r2SCAN+rVV10 run on β-Si3N4(0001) with 6.0 NH2 and 6.0 NH per nm², reaction N-H* + Pt(MeCp)Me3 → N-Pt(MeCp)Me2* + CH4 (first ligand exchange), 1.50 nm² cell finished: ΔZPE‡ relative to the adsorbed pre-reaction complex = -0.14 eV, ΔE_ZPE of the TS, referenced to infinitely separated reactants = -0.13 eV, ZPE(adsorbed pre-reaction complex) − ZPE(separated reactants) = 0.01 eV, ΔZPVE from isolated reactants to isolated products = -0.07 eV
r2SCAN+rVV10 run on OH-terminated amorphous SiO2 (4.1 OH nm⁻²), reaction O-H* + O-Ge(OH)3* → (O)2Ge(OH)2* + H2O (condensation; following O-H* + GeCl4 → O-GeCl3* + HCl and then O-GeCl3* + H2O → O-GeCl2(OH)* + HCl and then O-GeCl2(OH)* + H2O → O-GeCl(OH)2* + HCl and then O-GeCl(OH)2* + H2O → O-Ge(OH)3* + HCl; the grafted Ge is bonded to one O of the surface), cell area 1.45 nm² (remark: one patch of a glass that a learned potential made) finished: zero-point-energy contribution to the activation barrier = -0.05 eV, change in zero-point energy on reaction to the separated products = -0.08 eV
r2SCAN+rVV10 run on otherwise H-passivated Ge(001)-2×1 surface, reaction BCl2* + H* → BCl* + HCl(g) (elimination from an adsorbed fragment; the group's Cl leaves with the other site's H, and its B atom bonds to that site) at neighbouring atoms of two dimers in one row (Ge-BCl2 and Ge-H), 2.56 nm² supercell finished: zero-point vibrational energy correction to the barrier height = -0.10 eV, ZPE contribution to the reaction energy, taken to the separated products = -0.07 eV
r2SCAN+rVV10 run on Si(100)-(2×1), with one H on each dimer atom, reaction Si-H* + Fe(iPr-amd)2 → Si-Fe(iPr-amd)* + HiPr-amd (ligand exchange on a hydrogen-ended surface; iPr-amd = N,N'-diisopropylacetamidinato), 1.18 nm² cell (remark: crowded by its periodic images) finished: ΔE_ZPE of the intrinsic activation barrier (adsorbed state → TS) = -0.06 eV, ZPE contribution to the saddle-point energy relative to the separated reactants = -0.07 eV
r2SCAN+rVV10 run on Si0.5Ge0.5(100)-2×1 with one H saturating the dangling bond of each dimer atom, etch step H2O2(g) → H2O (near the surface, with no covalent bond to it) + O (on the site's neighbour Si and a further Ge), with the surface's Si-Ge parted (the first reaction of H2O2 near the Si-Si back bond of (*Ge)(*GeH)(*Si)SiH), near the site: one Si that starts bonded to Si at 2.36, Si at 2.36, Si at 2.39 and Ge at 2.41 Å, 1.22 nm² cell (remark: one random arrangement of the alloy) finished: vibrational zero-point correction to ΔE‡ with respect to the pre-reaction adsorption complex = -0.08 eV, vibrational zero-point correction to the saddle-point energy relative to the infinitely separated reactants = -0.04 eV, zero-point energy term in the adsorption energy of the pre-reaction complex = 0.03 eV, ZPE correction to the reaction energy (separated reactants → product) = 0.04 eV
r2SCAN+rVV10 run on hydroxylated hexagonal La2O3(0001) (10.0 OH nm⁻²), reaction O-AlMe(OiPr)* + H2O → O-Al(OH)(OiPr)* + CH4 (co-reactant's ligand exchange; following O-H* + AlMe2(OiPr) → O-AlMe(OiPr)* + CH4; the grafted Al is bonded to one O and one OH of the surface), 1.20 nm² supercell finished: ΔE_ZPE of the intrinsic activation barrier (adsorbed state → TS) = -0.08 eV, ZPE contribution to the saddle-point energy relative to the separated reactants = 0.02 eV, ZPE shift of the initial-state adsorption energy (before reaction) = 0.10 eV, difference in zero-point energy between the separated products and the separated reactants (products minus reactants) = 0.05 eV
r2SCAN+rVV10 run on hydroxylated α-Al2O3(0001) with 15.3 bridging OH/nm², reaction O-H* + (O)2AlEt* → (O)3Al* + C2H6 (later ligand exchange; following O-H* + AlEt3 → O-AlEt2* + C2H6 and then O-H* + O-AlEt2* → (O)2AlEt* + C2H6; the grafted Al is bonded to two O and one OH of the surface), 1.37 nm² supercell finished: zero-point vibrational energy correction to the barrier height = -0.11 eV, ZPE contribution to the reaction energy, taken to the separated products = -0.02 eV
r2SCAN+rVV10 run on clean In0.5Ga0.5As(110), etch step CHF3(g) → CHF2 (on 1 As) + F (on 1 Ga) (CHF3 breaking its C-F bond), cell area 1.46 nm² (remark: the alloy is an ordered stand-in) finished: vibrational zero-point correction to ΔE‡ with respect to the pre-reaction adsorption complex = -0.05 eV, vibrational zero-point correction to the saddle-point energy relative to the infinitely separated reactants = -0.04 eV, zero-point energy term in the adsorption energy of the pre-reaction complex = 0.01 eV, ZPE correction to the reaction energy (separated reactants → product) = -0.03 eV
r2SCAN+rVV10 run on hydroxylated monoclinic HfO2(-111) with 2.3 terminal and 2.3 bridging OH/nm², reaction O-H* + Mn(EtCp)2 → O-Mn(EtCp)* + EtCpH (first ligand exchange), 1.31 nm² supercell (remark: crowded by its periodic images) finished: ΔE_ZPE of the intrinsic activation barrier (adsorbed state → TS) = -0.16 eV
r2SCAN+rVV10 run on 4H-SiC(0001), with one H on each top Si atom, etch step (*C)2Si(OH)2 + H2O(g) → (*C)Si(OH)3 + *CH (H2O breaking the Si-C back bond; once the site has reacted with 1 H2O), 0.98 nm² cell (remark: on the hexagonally stacked one of this polytype's two terraces) finished: vibrational zero-point correction to ΔE‡ with respect to the pre-reaction adsorption complex = -0.01 eV, vibrational zero-point correction to the saddle-point energy relative to the infinitely separated reactants = 0.07 eV, zero-point energy term in the adsorption energy of the pre-reaction complex = 0.08 eV, ZPE correction to the reaction energy (separated reactants → product) = 0.09 eV
r2SCAN+rVV10 run on bare GaP(110), etch step HF(g) → F (on 1 Ga) + H (on 1 P) (HF splitting its H-F bond, starting over Ga and P), 1.25 nm² cell finished: change in zero-point energy from the adsorbed state to the transition state = -0.12 eV, change in zero-point energy from the separated reactants to the transition state = -0.07 eV, zero-point energy change upon adsorption prior to reaction = 0.05 eV, zero-point energy correction to the reaction energy, from separated reactants to product = 0.02 eV
r2SCAN+rVV10 run on amorphous Si2N2O surface bearing 1.7 NH2 groups, 3.4 OH groups and 3.4 NH groups per square nanometer, etch step (*N)(*O)2SiF + HCl(g) → (*N)(*O)SiClF + *OH (HCl breaking the Si-O back bond), reacting Si (pre-reaction bonds Si–F 1.59, Si–O 1.62/1.62, Si–N 1.70 Å), 1.62 Å bond broken, 1.18 nm² slab cell (remark: a proton is already shared or passed in the adsorbed state; one patch of a glass that a learned potential made; one site of one small amorphous model; the surface is metastable, as it has a lower form) finished: vibrational zero-point correction to ΔE‡ with respect to the pre-reaction adsorption complex = -0.06 eV, zero-point energy term in the adsorption energy of the pre-reaction complex = 0.14 eV